- rock-salt europium telluride [#225]: revPBE TO phonon at Γ 101 cm⁻¹ [expt.: zone-centre TO phonon 102.3 cm⁻¹ (IR measurements)]